Computed values

| crystal | symmetry | theory | ρ_calc [g cm⁻³] | signed distance to the hull of all other phases (positive above) [meV atom⁻¹] | atomisation energy per atom [eV per atom] | D(E_F) [per eV per atom] |
|---|---|---|---|---|---|---|
| Ta2VRu | Fm-3m, No. 225 | r²SCAN | 13.69 | 33 | 7.00 | 0.47 |